* IrRhAl$_{6}$ (C2/m, monoclinic): LDA density of states within about 0.4 eV of the Fermi energy 0.224 states/eV per atom
* Fe6AlGe (P-6m2), neutral Ge-on-Fe antisite (site 2 of 2), 24-atom cell, from the pure elements: OFR2 (remark: doubtful: it includes the strain energy of another functional's geometry) defect formation enthalpy ΔH$_{f}$ 0.74 eV
* chalcopyrite CuInS2 (I-42d), Ta substituting for Cu, 1 in 8: r2SCAN+D3(BJ) (remark: doubtful: it includes the strain energy of another functional's geometry) energy of substitution 2.87 eV
* PtAu$_{5}$Cu$_{6}$ (Immm, orthorhombic): HSE06 density of states within about 0.4 eV of the Fermi energy 0.194 states/eV per atom
* SrRh2As2 (I4/mmm), (100) surface, 4.0 Å film: PBEsol+DMFT computed E$_{gap}$ 0.00 eV
* LaInZnSe$_{3}$ (P2$_{1}$/m, monoclinic): mBJ CBM effective mass 0.58 m_e
* Zr$_{4}$GaSi (P4/mcc, tetragonal): PBEsol softest optical mode frequency at q = 0 (negative if unstable) 113.1 1/cm
* Mg$_{4}$In$_{3}$ (Immm, orthorhombic): r2SCAN density of states within about 0.2 eV of the Fermi energy 0.375 states/eV per atom
* Sn$_{2}$TeS$_{6}$ (P-31m, trigonal), two-dimensional crystal, 2-layer-thick film: HSE12s CBM depth below vacuum 4.84 eV
* Mn$_{3}$Co$_{4}$Al (I4/mmm, tetragonal), neutral Mn on the Co site, supercell size: 32 atoms, reference: pure elements: SevenNet-0 (machine-learned potential) (remark: doubtful: it relaxed to a cell whose proportions differ from the given one's by over 8%) defect formation enthalpy ΔH$_{f}$ 0.22 eV
* BaPt2AsSb (P21/m), (100) surface, 9.4 Å film: r2SCAN E$_{vac}$ − E$_{F}$ 3.73 eV
* Y$_{3}$Sc$_{3}$RhPbSi (P-6, hexagonal): r2SCAN+rVV10 (remark: doubtful: it includes the strain energy of another functional's geometry) formation energy from the elements -0.70 eV per atom
* Pd$_{2}$CuIn (P4/mmm, tetragonal): r2SCAN density of states within about 0.4 eV of the Fermi energy 0.236 states/eV per atom
* CoPt$_{2}$O$_{6}$, (10-10)-oriented film, thickness ≈ 13 Å, indices referred to the ordered cell, Se substituted for the outermost O: BEEF-vdW E$_{vac}$ − E$_{F}$ 5.64 eV
* TiPt$_{4}$Se$_{5}$Te$_{5}$ (P3m1, trigonal), neutral Ti self-interstitial, supercell size: 45 atoms, reference: pure elements: SevenNet-l3i5 (machine-learned potential) (remark: doubtful: it includes the strain energy of another functional's geometry) defect formation enthalpy ΔH$_{f}$ -1.85 eV
* antiperovskite Ni$_{3}$ZnN: PBEsol density of states within about 0.4 eV of the Fermi energy 0.723 states/eV per atom
* B2 YbZn, Au-on-Zn substitution, 1 out of 16: LDA (remark: doubtful: it includes the strain energy of another functional's geometry) energy of substitution -1.31 eV
* Ca$_{2}$Mg$_{3}$La (P4/mmm, tetragonal), (1 0 1) facet, t$_{film}$ = 11.1 Å: r2SCAN+SOC computed E$_{gap}$ 0.00 eV
* YHf2N3 (C2/m), B substituting for N (site 1 of 2), 1 in 15: r2SCAN lattice parameter along the a axis 5.706 Å, cell length b 9.906 Å, c 3.272 Å, average distance from the dopant site to its 6 nearest neighbors 2.328 Å, relative change in volume per atom 1.640 %
* NiSiP$_{2}$ (P-4m2, tetragonal), neutral P on the Ni site, supercell size: 32 atoms, reference: pure elements: HSE06 (remark: doubtful: it includes the strain energy of another functional's geometry) defect formation enthalpy ΔH$_{f}$ 0.47 eV
* KTlInTiCl6 (R3): HSE06 (remark: doubtful) computed E$_{gap}$ 2.60 eV
* Ca$_{2}$BiPO$_{6}$ (Cmc2$_{1}$, orthorhombic): HSE06 computed E$_{gap}$ 4.75 eV
* ordered GaP$_{0.4}$As$_{0.6}$ (Imm2, orthorhombic): GFN1-xTB (tight binding) volume 23.3 Å3/atom
* La4InGa2 (R-3m), (10-11) surface, 8.9 Å film: LDA E$_{vac}$ − E$_{F}$ 3.13 eV
* KAlS$_{2}$ (C2/c, monoclinic): MN12-SX lowest photon energy hν with α ≥ 10 μm⁻¹ 5.005 eV, reflectivity at 589 nm 11.05 %, n at 589 nm 1.996, optical extinction coefficient at a wavelength of 589 nm 0.000, n at 193 nm 2.614, optical extinction coefficient at a wavelength of 193 nm 1.160
* TiNi$_{2}$Si$_{6}$ (P-3m1, trigonal), (10-10) facet, t$_{film}$ = 9.6 Å: HSE06 E$_{vac}$ − E$_{F}$ 4.93 eV
* Mn2Fe3Co2 (C2/m), (110) surface, 11.4 Å film: r2SCAN surface formation energy 2.42 J/m2
* Ni$_{8}$Sn$_{2}$Sb (Immm, orthorhombic), (0 0 1) facet, t$_{film}$ = 16.4 Å: HSE06 computed E$_{gap}$ 0.00 eV
* MgScS$_{2}$ (R-3m, rhombohedral), (11-20) facet, t$_{film}$ = 10.8 Å: PBEsol density of states within about 0.2 eV of the Fermi energy 0.624 states/eV per atom
* Hf$_{4}$InC$_{2}$Sb (P-6m2, hexagonal), (11-20) facet, t$_{film}$ = 8.3 Å: HSEsol (remark: doubtful: it includes the strain energy of another functional's geometry) surface formation energy 2.22 J/m2
* sodium peroxide (NaO) (Immm, orthorhombic), (0 1 0) facet, t$_{film}$ = 19.4 Å: PBEsol CBM depth below vacuum 2.23 eV
* BaTiH$_{4}$ (R-3m, rhombohedral), neutral Ba vacancy, supercell size: 42 atoms, reference: pure elements: HSE06 (remark: doubtful: it includes the strain energy of another functional's geometry) defect formation enthalpy ΔH$_{f}$ -4.53 eV